First-principles data

Calculations on PtAuInBi intermetallic [P-6m2] with r²SCAN yield a lowest Drude plasma frequency in any crystal direction of 3.65 eV, an ω_p (maximum over directions) of 5.97 eV, a plasma frequency for light polarized along a of 5.97 eV, an ω_p (E ∥ b) of 5.97 eV, a c-axis plasma frequency of 3.65 eV and an rms group velocity of electrons at the Fermi energy of 7.54 10⁵ m/s. Calculations on the platinum tin sulfide PtSnS₄ [P-3m1] (temperature: 300) with Boltzmann equation in r2SCAN+rVV10 yield an average κ_lat (r2SCAN+vdW, 300 K) of 33.3 W/(m·K), a smallest eigenvalue of the κ_L tensor at room temperature (r2SCAN-BTE) of 1.38 W/(m·K), a lattice thermal conductivity anisotropy ratio κ_max/κ_min at room temperature (BTE, r2SCAN) of 35.70, an average frequency-normalised phonon linewidth at room temperature (Boltzmann transport, r2SCAN) of 1.10 % and a Wigner coherence term as a fraction of the total lattice thermal conductivity at room temperature (r2SCAN, Boltzmann transport) of 0.00 %. Calculations on a (211) slab of lanthanum indium antimonide LaInSb₂ [Pnma] with r²SCAN yield a vacuum work function of 3.80 eV. Calculations on the lanthanum bismuth telluride La₂BiTe₃ [P-4m2] (spin-orbit: if heavy) with the Boltzmann equation for a metal (on r2SCAN's electron-phonon coupling, with PBEsol's spin-orbit correction) yield a phonon-limited electrical resistivity at room temperature (r2SCAN, including any spin-orbit correction) of 34.82 micro-ohm cm, a phonon-limited resistivity along the most conductive direction at room temperature of 23.47 micro-ohm cm, a ratio of the resistivity along the least conductive direction to that along the most conductive of 45.86, a r2SCAN electron mean free path at room temperature, including any spin-orbit correction of 9.6 nm, a τ_Drude (300 K, r2SCAN, SOC-corrected where applicable) of 8.4 fs and an electrical resistivity of a square nanowire 8 nm wide at room temperature (r2SCAN, with any SOC correction) of 50.4 micro-ohm cm. With r²SCAN, we obtain for MgAg3Ga2 [Pmmn] a heat of formation of -0.07 eV atom⁻¹. Calculations on WBO₄ [Amm2] with HSE yield a theoretical band gap of 1.86 eV. Calculations on Sc4ZrP5 [Immm] with r²SCAN yield a λ_ep⟨(ħω)²⟩ in r²SCAN, including any correction for spin–orbit coupling of 195 meV² and an ω_log (r2SCAN, with any SOC correction) of 27.3 meV. With r2SCAN+rVV10, we obtain for Hg(NH2)Cl [Pmma] a heat of formation of -0.45 eV atom⁻¹. Calculations on Ac₂Si₂O₇ [P2₁/c] with r²SCAN yield a magnetic moment per atom of 0.00 μB/atom. With HSE, we obtain for the zirconium tantalum oxide ZrTa₂O₇ [C2] a theoretical direct band gap of 4.80 eV. With r2SCAN+rVV10, we obtain for TcGa2Sn [Cmce] a min. mode Gruneisen parameter at Γ (wavenumbers over 50 cm⁻¹) of -1.47, a Grüneisen parameter γ of the highest Γ-point mode of 1.53, a Raman pressure coefficient ∂ω/∂p (highest-frequency Raman line) of 3.84 cm⁻¹ per GPa, a frequency shift per unit pressure of the highest Gamma-point phonon of 3.84 cm⁻¹ per GPa, a highest Γ-point phonon frequency without LO–TO splitting of 237 cm⁻¹ and a bulk modulus under hydrostatic pressure of 94 GPa. Calculations on BeCN2 [Amm2] with r2SCAN+rVV10 yield a magnetic moment per atom of 0.00 μB/atom. Calculations on the tantalum molybdenum nitride TaMoN [P4/nmm] with r²SCAN yield a ρ_calc of 13.06 g cm⁻³, an energy above the lowest-energy combination of other phases of 19 meV atom⁻¹, a cohesive energy E_c of 7.01 eV atom⁻¹ and an electronic density of states at the Fermi level N(E_F) of 0.23 per eV per atom. Calculations on the (051) surface of Cs3AuBr [Ama2] with r2SCAN+rVV10 yield a surface energy per unit area of 0.19 J/m². With the study of a defect (r2SCAN+rVV10, against HSE06's band edges), we obtain for Sb on Te's site in Te3Se3 [R3] an E_f(defect) at E_F = (E_V + E_C)/2 for the most favorable chemical potentials of 0.40 eV. Calculations on the silver copper indium telluride AgCuIn₂Te₄ [I-42m] (element: Cu) with r2SCAN+rVV10, harmonic yield an RMS displacement of Cu along one axis at 298 K (r2SCAN+rVV10) of 0.146 Å. With r²SCAN, we obtain for YTaRu4SnGe [P4/mmm] a shear modulus of 106 GPa and a Young's modulus E of 271 GPa. With r²SCAN, we obtain for half-Heusler TaPtGa a volume of 18.2 Å³/atom. Calculations on a (001) slab of ScTi₄C₄O [I4/m] with r²SCAN yield a surface energy per unit area of 1.71 J/m². With GGA-PBEsol, we obtain for NaLa6Pb [P4/mmm] a ρ_calc of 6.80 g cm⁻³, an energy above the lowest-energy combination of other phases of 132 meV atom⁻¹ and an electronic density of states at the Fermi level N(E_F) of 1.58 per eV per atom. Calculations on the magnesium rhodium iridium oxide Mg₂RhIrO₆ [R3] with r²SCAN yield a shear modulus of 86 GPa and a Young's modulus E of 227 GPa. With r²SCAN, we obtain for Zr₂H₃Se [P6₃/mmc] a magnetic moment per atom of 0.00 μB/atom. With r²SCAN, we obtain for the indium tin nitride In₃SnN₄ [P-43m] a ρ_calc of 6.80 g cm⁻³, an energy above the lowest-energy combination of other phases of 101 meV atom⁻¹, a cohesive energy E_c of 3.68 eV atom⁻¹ and an electronic density of states at the Fermi level N(E_F) of 0.19 per eV per atom. With r2SCAN+U+rVV10, we obtain for vanadia [P4/n] (temperature: 300) a lattice thermal conductivity along the c axis at room temperature (BTE, r2SCAN+U) of 2.25 W/(m·K). Experimentally, V2O5 (Pmmn) has a thermal conductivity of 4.4 W/(m K) (298 K). Calculations on a (11-23) slab of AgCdTiNbO₆ [R3] with r²SCAN (remark: may be polar) yield a surface energy per unit area of 1.09 J/m². Calculations on a (331) slab of ErZrRu₂ intermetallic [Fm-3m] with r2SCAN+U yield a surface energy per unit area of 2.22 J/m². With r2SCAN, with independent particles, we obtain for Hf₃CN [R-3] an imaginary part of the film's refractive index at 193 nm of 1.84 and a 193 nm refractive index (RI) of the film of 2.11. Calculations on the titanium beryllium silicide TiBeSi [Pnma] with r²SCAN yield a bulk modulus B_0 of 145 GPa. With GGA-PBEsol, we obtain for Mo₂C₈O₂NCl₄ [Amm2] a volume of 14.8 Å³/atom. Calculations on the rhodium iridium selenide RhIrSe₃ [R-3] (start: HSE06, carriers: holes) with G0W0 from HSE06, with spin-orbit coupling where it matters, averaged at 300 K, over all directions yield an avg. m_h* at the G0W0 level of 0.55 m_e. With r²SCAN, we obtain for K₂Ag₃S₂I [R-3m] a magnetic moment per atom of 0.00 μB/atom. Calculations on W3Si4O8S6 [P-62m] (temperature: 300, mass of: S, mass: 184.0) with Boltzmann equation in r2SCAN+rVV10, with S's mass set to 184 yield a directionally averaged κ_L at room temperature from the r2SCAN phonon BTE with one element's mass altered of 33.82 W/(m·K), a mean phonon thermal conductivity of the isotopically pure crystal at room temperature from the Boltzmann transport equation in r2SCAN, with the mass of one element altered of 34.43 W/(m·K), a r²SCAN BTE mode-averaged phonon linewidth normalized by frequency at room temperature with mass substitution on one element of 1.08 %, a wave-like tunneling fraction of the lattice thermal conductivity at room temperature from the Boltzmann transport equation in r2SCAN with the mass of one element altered of 2.07 %, a four-phonon contribution to the total scattering rate of heat-carrying phonons at room temperature with one element's mass modified (BTE, r2SCAN) of 4.2 % and a mean free path Λ_50 at which the normalized cumulative κ_lat reaches 0.5 (r²SCAN BTE, one element's mass modified, T = 300 K) of 138.7 nm.